Simulation summary

Formula; System; Theory; Remark; Shortest F_ads–Mg_surf bond distance [Å]; Shortest C_ads–Mg_surf bond distance [Å]; Shortest C_ads–O_surf bond distance [Å]; Largest change in C-F bond length on adsorption [Å]
CF2/MgO(100), clean surface; molecularly adsorbed at 0.71 per nm²; r2SCAN+rVV10; at best metastable, as a reacted form is lower in r2SCAN+rVV10; 2.22; 2.15; 1.40; 0.150